Computed values

Within r2SCAN, NbIrGa (space group P-62m) is found to have an unscreened plasma frequency of 3.46 eV, a r.m.s. Fermi speed of 4.33 ×10⁵ m/s, an interconnect figure of merit ρλ of 18.9 ×10⁻¹⁶ Ω m², a minimum plasma frequency of 2.63 eV, a maximum plasma frequency of 4.71 eV and a resistivity scaling figure of merit ρλ for the best axis of 10.5 ×10⁻¹⁶ Ω m². Within r2SCAN, YNi9Zn2 (space group R-3m) is found to have an unscreened plasma frequency of 3.49 eV, a r.m.s. Fermi speed of 2.89 ×10⁵ m/s, an interconnect figure of merit ρλ of 13.6 ×10⁻¹⁶ Ω m², a minimum plasma frequency of 2.97 eV, a maximum plasma frequency of 3.73 eV and a resistivity scaling figure of merit ρλ for the best axis of 12.3 ×10⁻¹⁶ Ω m². Within r2SCAN, SrFeCoGe2 (space group I-4m2) is found to have an unscreened plasma frequency of 2.12 eV, a r.m.s. Fermi speed of 2.68 ×10⁵ m/s, an interconnect figure of merit ρλ of 31.8 ×10⁻¹⁶ Ω m², a minimum plasma frequency of 1.80 eV, a maximum plasma frequency of 2.65 eV and a resistivity scaling figure of merit ρλ for the best axis of 22.7 ×10⁻¹⁶ Ω m². RhSnS3 (space group P2_1/m) was studied in r²SCAN+rVV10, where its unscreened plasma frequency equals 1.83 eV, its r.m.s. Fermi speed equals 2.61 ×10⁵ m/s, its interconnect figure of merit ρλ equals 40.5 ×10⁻¹⁶ Ω m², its minimum plasma frequency equals 1.42 eV, its maximum plasma frequency equals 2.39 eV and its resistivity scaling figure of merit ρλ for the best axis equals 25.7 ×10⁻¹⁶ Ω m². Dy2Ru3Ga9 (space group Cmcm) was studied in r2SCAN, where its unscreened plasma frequency equals 2.39 eV, its r.m.s. Fermi speed equals 2.88 ×10⁵ m/s, its interconnect figure of merit ρλ equals 27.4 ×10⁻¹⁶ Ω m², its minimum plasma frequency equals 2.12 eV, its maximum plasma frequency equals 2.51 eV and its resistivity scaling figure of merit ρλ for the best axis equals 24.6 ×10⁻¹⁶ Ω m². Ca3Mg2Au3 (space group P63/mcm) was studied in r2SCAN, where its unscreened plasma frequency equals 3.88 eV, its r.m.s. Fermi speed equals 4.94 ×10⁵ m/s, its interconnect figure of merit ρλ equals 18.2 ×10⁻¹⁶ Ω m², its minimum plasma frequency equals 3.65 eV, its maximum plasma frequency equals 4.00 eV and its resistivity scaling figure of merit ρλ for the best axis equals 17.8 ×10⁻¹⁶ Ω m². Ba4Zn2Ga (space group R-3m) was studied in r2SCAN, where its unscreened plasma frequency equals 2.24 eV, its r.m.s. Fermi speed equals 3.05 ×10⁵ m/s, its interconnect figure of merit ρλ equals 32.9 ×10⁻¹⁶ Ω m², its minimum plasma frequency equals 2.10 eV, its maximum plasma frequency equals 2.31 eV and its resistivity scaling figure of merit ρλ for the best axis equals 30.9 ×10⁻¹⁶ Ω m². SrCuMn2Se4 (space group Cmcm) was studied in r2SCAN, where its unscreened plasma frequency equals 1.64 eV, its r.m.s. Fermi speed equals 2.32 ×10⁵ m/s, its interconnect figure of merit ρλ equals 46.4 ×10⁻¹⁶ Ω m², its minimum plasma frequency equals 1.30 eV, its maximum plasma frequency equals 2.08 eV and its resistivity scaling figure of merit ρλ for the best axis equals 32.1 ×10⁻¹⁶ Ω m². Cr2NiPd6 (space group Fmmm) was studied in r2SCAN, where its unscreened plasma frequency equals 3.28 eV, its r.m.s. Fermi speed equals 2.51 ×10⁵ m/s, its interconnect figure of merit ρλ equals 13.9 ×10⁻¹⁶ Ω m², its minimum plasma frequency equals 2.91 eV, its maximum plasma frequency equals 3.91 eV and its resistivity scaling figure of merit ρλ for the best axis equals 10.2 ×10⁻¹⁶ Ω m². Within r2SCAN, CaPd3Ge2 (space group C2/m) is found to have an unscreened plasma frequency of 3.23 eV, a r.m.s. Fermi speed of 4.16 ×10⁵ m/s, an interconnect figure of merit ρλ of 20.9 ×10⁻¹⁶ Ω m², a minimum plasma frequency of 2.11 eV, a maximum plasma frequency of 3.84 eV and a resistivity scaling figure of merit ρλ for the best axis of 14.9 ×10⁻¹⁶ Ω m². Within r2SCAN, CaIrAl2 (space group Cmcm) is found to have an unscreened plasma frequency of 4.58 eV, a r.m.s. Fermi speed of 6.25 ×10⁵ m/s, an interconnect figure of merit ρλ of 15.6 ×10⁻¹⁶ Ω m², a minimum plasma frequency of 2.14 eV, a maximum plasma frequency of 5.48 eV and a resistivity scaling figure of merit ρλ for the best axis of 11.3 ×10⁻¹⁶ Ω m². Within r2SCAN, Ag5Al7 (space group Pm) is found to have an unscreened plasma frequency of 6.72 eV, a r.m.s. Fermi speed of 9.48 ×10⁵ m/s, an interconnect figure of merit ρλ of 10.9 ×10⁻¹⁶ Ω m², a minimum plasma frequency of 5.71 eV, a maximum plasma frequency of 7.78 eV and a resistivity scaling figure of merit ρλ for the best axis of 8.46 ×10⁻¹⁶ Ω m². MnFePt3 (space group C2/c) was studied in r2SCAN, where its unscreened plasma frequency equals 3.14 eV, its r.m.s. Fermi speed equals 3.27 ×10⁵ m/s, its interconnect figure of merit ρλ equals 18.1 ×10⁻¹⁶ Ω m², its minimum plasma frequency equals 2.88 eV, its maximum plasma frequency equals 3.49 eV and its resistivity scaling figure of merit ρλ for the best axis equals 16.8 ×10⁻¹⁶ Ω m². Within r2SCAN, Hf2CrCo3 (space group R-3m) is found to have an unscreened plasma frequency of 3.39 eV, a r.m.s. Fermi speed of 2.76 ×10⁵ m/s, an interconnect figure of merit ρλ of 12.6 ×10⁻¹⁶ Ω m², a minimum plasma frequency of 3.38 eV, a maximum plasma frequency of 3.41 eV and a resistivity scaling figure of merit ρλ for the best axis of 12.2 ×10⁻¹⁶ Ω m². Within r2SCAN, BaNiSn3 (space group I4mm) is found to have an unscreened plasma frequency of 4.02 eV, a r.m.s. Fermi speed of 6.44 ×10⁵ m/s, an interconnect figure of merit ρλ of 20.9 ×10⁻¹⁶ Ω m², a minimum plasma frequency of 3.55 eV, a maximum plasma frequency of 4.24 eV and a resistivity scaling figure of merit ρλ for the best axis of 19.4 ×10⁻¹⁶ Ω m². Sc3Au4Ga2 (space group C2/m) was studied in r2SCAN, where its unscreened plasma frequency equals 4.46 eV, its r.m.s. Fermi speed equals 5.84 ×10⁵ m/s, its interconnect figure of merit ρλ equals 15.3 ×10⁻¹⁶ Ω m², its minimum plasma frequency equals 3.48 eV, its maximum plasma frequency equals 5.41 eV and its resistivity scaling figure of merit ρλ for the best axis equals 10.4 ×10⁻¹⁶ Ω m².